r2SCAN meta-GGA gives Au$_{2}$RhNb$_{2}$ (Immm, no. 71) a worst-axis resistivity scaling figure of merit ρ$_{0}$ × λ of 22.7 ×10⁻¹⁶ Ω m².